Computed values

[DFT (r2SCAN)] tetragonal chromium molybdenum silicide (CrMo₅Si₂) (space group P4̄m2) (remark: doubtful: it includes the strain energy of another functional's geometry): heat of formation = -0.25 eV atom⁻¹
[DFT (PBEsol)] InGaN2 (space group Pmc21), (010) surface, 5.8 Å film: EA = 4.31 eV
[optB88-vdW] yttrium scandium aluminum oxide (Y₂ScAlO₆), (112̄0)-cut slab, t ≈ 8 Å, outermost O atoms replaced with S: EA = 4.50 eV
[r2SCAN+D3(BJ)] monoclinic Si₃GeC₂O₄ (space group C2), free-standing 2D crystal, 2 layers thick (remark: doubtful): ionization energy = 6.30 eV
[MACE-MPA-0 (machine-learned potential)] tetragonal zirconium nitride (Zr₂N) (space group P4₂/mnm), neutral vacant Zr site (Vac_{Zr}), 24-atom supercell, N-rich conditions: E_f = 1.50 eV
[DFT (PBE)] fluorite-type CoSi2 (space group Fm-3m), neutral N interstitial, 24-atom cell, Si-rich: E_f = 1.62 eV
[PBEsol+U] tetragonal strontium titanium tin oxide (Sr₃Ti₂SnO₉) (space group P4/mmm), P incorporated on the O sublattice (P_{O}) (site 1 of 4), 1 in every 18 substituted (remark: doubtful: the moment doesn't fit the electron count, so bands are partly filled on this k-mesh): calculated largest spacing between adjacent energy levels near the Fermi level = 1.263 eV, calculated HOMO-LUMO energy gap ΔE_HL = 0.000 eV
[DFT (LDA)] monoclinic AlInSc₄BN₇ (space group Cm) (remark: doubtful: it includes the strain energy of another functional's geometry): heat of formation = -1.37 eV atom⁻¹
[DFT (PBEsol)] 3R-calcium disilicide (space group R3̄m), neutral vacant Si site (Vac_{Si}), -1.2% biaxial (0001) strain, 48-atom supercell, Si-rich conditions: E_f = 2.52 eV
[PET-MAD-S 1.6 (machine-learned potential)] rhombohedral GeBiSbTe₄ (space group R3m), neutral native Ge interstitial (Geᵢ), vs. pure elements, 28 atoms/cell (remark: doubtful: it includes the strain energy of another functional's geometry): E_f = 1.52 eV
[DFT (r2SCAN)] orthorhombic lithium hydrosulfide (space group Pmc2₁), neutral vacant H site (Vac_{H}) (site 1 of 2), vs. pure elements, 24 atoms/cell: E_f = 1.56 eV
[DFT (LDA)] tetragonal intermetallic Ag₆InSn (space group P4/mmm), Sb incorporated on the Sn sublattice (Sb_{Sn}), doped at 1 in 4, biaxially strained by +3% in the (001) plane (remark: doubtful): density of states N(E) averaged over approximately E_F ± 0.4 eV = 0.264 states/eV per atom
[DFT (PBEsol)] tetragonal sodium lithium thallium telluride (NaLi₂TlTe₃) (space group P4/mmm): B_0 = 29 GPa
[optB86b-vdW] wurtzite aluminum nitride, (101̄0) surface plane, film thickness 10.8 Å: calculated band gap = 2.63 eV; vs experiment: bulk AlN (adamantine, P63mc): band gap = 6.2 eV (300 K)
[SCAN] rock-salt SnTe (space group Fm-3m), (001) surface, 15.7 Å film: EA = 3.84 eV; vs experiment: SnTe (cubic, Fm-3m): electron affinity = 4.5 eV (298 K)
[DFT (LDA)] rhombohedral ZrSiC₂ (space group R3m), (112̄0) surface plane, film thickness 8.2 Å: ionization energy = 3.98 eV
[DFT (LDA)] Hf3ZrO8 (space group P-42m), Y substituting for Zr, 1 in 4: calculated largest spacing between adjacent energy levels near the Fermi level = 4.249 eV, calculated HOMO-LUMO energy gap ΔE_HL = 0.000 eV
[HSEsol] triclinic Sn₂Zr₂S₃Se₅ (space group P1), neutral vacant Sn site (Vac_{Sn}) (next to 1 S and 5 Se), supercell of 24 atoms (remark: doubtful: the step to a band edge, which was taken from another method's bands, may not hold here): calculated HOMO-LUMO energy gap ΔE_HL = 0.000 eV
[WC] Ni3Ag3Sn2 (space group P-4m2) (remark: doubtful: it includes the strain energy of another functional's geometry): heat of formation = 0.03 eV atom⁻¹
[SevenNet-l3i5+D3(BJ) (machine-learned potential)] Cs2SBr3I3 (space group R3m): Hill shear modulus = 3.03 GPa, Young's modulus (Voigt–Reuss–Hill average) = 8.31 GPa, C11 = 16.10 GPa, C12 = 9.14 GPa, C13 = 7.26 GPa, C33 = 16.45 GPa
[DFT (PBE)] PtCu2Al2 (space group C2/m) (remark: without LO-TO splitting): highest-frequency Γ mode without LO–TO splitting = 304 cm^-1
[DFT (PBE)] rhombohedral HfTi₄CN₄ (space group R3m): density of states N(E) averaged over approximately E_F ± 0.4 eV = 0.380 states/eV per atom
[PET-OMat-S (machine-learned potential)] monoclinic cadmium zinc mercury sulfide (Cd₉ZnHg₂S₁₂) (space group Cm): B_0 = 53 GPa
[HSE06@PBE] orthorhombic SnGeSe₂ (space group Pmc2₁), free-standing 2D crystal, 3 layers thick: calculated lowest direct bandgap = 1.249 eV